Q: What does r²SCAN give for Hf2TiSiO8 (space group P2/m)?
A: The average distance from the Ti site to its 6 nearest neighbors is 1.972 Å.

Q: What does GGA-PBEsol give for tetragonal Be$_2$SSe (space group I$\bar{4}$2d, no. 122) (-3% biaxial strain in the (100) plane) (remark: doubtful)?
A: The conduction-band effective mass is 0.35 m0.

Q: What does GGA-PBEsol give for tetragonal In$_4$GeSb$_2$Te (space group I$\bar{4}$2m, no. 121)?
A: The bulk modulus B is 42 GPa.

Q: What does HSE give for tetragonal Na$_6$PNbS$_8$ (space group P$\bar{4}$m2, no. 115)?
A: The calculated direct band gap is 3.796 eV.